Computed values

formula	space group	system	functional	result
InGa5N6	P31m	(10-10) surface, 4.9 Å film	DFT (PBEsol)	computed Eg^dir 1.191 eV
HgN2Sn	P3m1	(11-20) facet, film thickness 3.5 Å	DFT (PBEsol)	E_surf 0.57 J/m^2